With r²SCAN, we obtain for K₃B₆O₁₀Br [R3m, no. 160] a gravimetric heat capacity at constant volume (298 K) of 0.686 kJ/(kg K).

With r2SCAN+rVV10, we obtain for K3Au3Sb2 [R-3m] (remark: without LO-TO splitting) a top zone-centre optical mode of 191 cm^-1.

Calculations on AgGa₅Se₈ (silver gallium selenide) [C2, no. 5] (600 K) with r²SCAN yield an ω at 50% κ_ph accumulation of 27 cm^-1 and an ω at 90% κ_ph accumulation of 72 cm^-1.

With r2SCAN+rVV10, we obtain for ZnIn2SnAs4 [I-42m] a per-axis rms displacement of Zn atoms from equilibrium at 0 K of 0.049 Å, a per-axis rms displacement of In atoms from equilibrium at 0 K of 0.041 Å, a per-axis rms displacement of Sn atoms from equilibrium at 0 K of 0.039 Å and a per-axis rms displacement of As atoms from equilibrium at 0 K of 0.042 Å.

With r²SCAN, we obtain for NaH₃Se₂O₆ [P2₁/c, no. 14] a H–O nearest-neighbor distance of 1.02 Å, a Se–O nearest-neighbor distance of 1.66 Å and a Na–O nearest-neighbor distance of 2.38 Å.

With r²SCAN, we obtain for Ba₄Ti₃O₁₀ (barium titanium oxide) [Fmm2, no. 42] (remark: without LO-TO splitting) a top zone-centre optical mode of 652 cm^-1.

Calculations on α-ZrSi with r²SCAN yield a square root of the a-axis mean-square displacement of Zr at 298 K of 0.059 Å, a root-mean-square displacement of zirconium atoms along b at 298 K of 0.059 Å, a 298 K rms displacement ⟨u_c²⟩^(1/2) of zirconium atoms of 0.057 Å, a square root of the a-axis mean-square displacement of Si at 298 K of 0.066 Å, a root-mean-square displacement of silicon atoms along b at 298 K of 0.062 Å and a 298 K rms displacement ⟨u_c²⟩^(1/2) of silicon atoms of 0.065 Å.

Calculations on NaMoF₆ (sodium molybdenum fluoride) [C2/m, no. 12] with r2SCAN+U and HSE06 (remark: has imaginary modes) yield a total (electronic + ionic) dielectric constant of 4.2.

Calculations on electrons as charge carriers in VAs₂ (vanadium arsenide) [C2/m, no. 12] with r2SCAN+SOC (remark: The undoped crystal's own electrons and holes change the coefficient by 10 μV/K or more up to 10²⁰ per cm³ at 300 K, up to 10²¹ at 600 K and up to 10²¹ at 900 K, and the second set's often at heavier doping and lower temperature too. Those values hang on the overlap, and on giving electrons and holes the same relaxation time. r2SCAN can close a real gap. HSE06 gives these bands no gap) yield a (PF/τ)_max (300 K) of 6.8 ×10¹⁰ W/(m K² s), a (PF/τ)_max (600 K) of 13 ×10¹⁰ W/(m K² s) and a (PF/τ)_max (900 K) of 12 ×10¹⁰ W/(m K² s).

Calculations on SrRh₂Ge₂ (strontium rhodium germanide) [I4/mmm, no. 139] with r²SCAN yield a 298 K rms displacement ⟨u_c²⟩^(1/2) of strontium atoms of 0.087 Å, an rms thermal displacement of Sr atoms normal to the c axis at 298 K of 0.086 Å, a 298 K rms displacement ⟨u_c²⟩^(1/2) of rhodium atoms of 0.082 Å, an rms thermal displacement of Rh atoms normal to the c axis at 298 K of 0.065 Å, a 298 K rms displacement ⟨u_c²⟩^(1/2) of germanium atoms of 0.088 Å and an rms thermal displacement of Ge atoms normal to the c axis at 298 K of 0.071 Å.

Calculations on D019 InTi₃ [P6₃/mmc, no. 194] (300 K) with r²SCAN yield a 100 × F_cubic/F_harmonic at classical thermal displacements of 13, a percent of heat-carrying phonon scattering due to four-phonon processes of 4 and a percentage of lattice thermal conductivity from wave-like tunnelling of 2.

With r2SCAN+rVV10, we obtain for SnKAsS₅ [Pbam, no. 55] a square root of the a-axis mean-square displacement of As at 298 K of 0.148 Å, a root-mean-square displacement of arsenic atoms along b at 298 K of 0.115 Å, a 298 K rms displacement ⟨u_c²⟩^(1/2) of arsenic atoms of 0.153 Å, a square root of the a-axis mean-square displacement of S at 298 K of 0.157 Å, a root-mean-square displacement of sulfur atoms along b at 298 K of 0.136 Å and a 298 K rms displacement ⟨u_c²⟩^(1/2) of sulfur atoms of 0.158 Å.

With r²SCAN, we obtain for MnCaOSe [Cmc2₁, no. 36] an average phonon frequency of the Ca atoms of 190 cm^-1, an average phonon frequency of the Mn atoms of 176 cm^-1, an average phonon frequency of the O atoms of 389 cm^-1 and an average phonon frequency of the Se atoms of 133 cm^-1.

In experiments on CdSe (phase not stated), the zone-centre LO phonon is 214 cm⁻¹ (77 K, E1, Raman scattering). With r2SCAN+rVV10 and r2SCAN, we obtain for CdSe (cadmium selenide) [P6₃mc, no. 186] a ν of the strongest IR band of 168 cm^-1, an integrated intensity of the strongest infrared absorption band of 205 km/mol, a total IR intensity of 312 km/mol and a highest polar longitudinal optical phonon frequency of 206 cm^-1.

Calculations on the XPS N 1s signal of alpha-Mg₃N₂ with HSE yield a core-level binding energy referenced to the VBM of 393.44 eV.

With r2SCAN+SOC, we obtain for electrons as charge carriers in CuBiOTe [P4/nmm, no. 129] (remark: The undoped crystal's own electrons and holes change the coefficient by 10 μV/K or more up to 10²⁰ per cm³ at 300 K, up to 10²⁰ at 600 K and up to 10²¹ at 900 K, and the second set's often at heavier doping and lower temperature too. Those values, of which some even have their sign reversed, hang on the overlap, and on giving electrons and holes the same relaxation time. r2SCAN can close a real gap. HSE06 gives these bands a gap of 0.20 eV) a (PF/τ)_max (300 K) of 12 ×10¹⁰ W/(m K² s), a (PF/τ)_max (600 K) of 36 ×10¹⁰ W/(m K² s) and a (PF/τ)_max (900 K) of 52 ×10¹⁰ W/(m K² s).